Computed values

1. the reaction Ru(CH3C(CH)CHC(CH2)CH3)(EtCp)* → Ru(EtCp)* + CH3C(CH)CHC(CH2)CH3* on Ru(0001): rev-vdW-DF2 (remark: the barrier may be far too high, as the path may not begin at the reactant's lowest pose) Ru-C distance in the transition state (breaking bond) 2.72 Å, magnitude of the transition state's imaginary frequency (rigid slab) 73 cm-1, net Bader charge on the adsorbate in the transition state -0.59 e, zero-point correction to the forward barrier -0.06 eV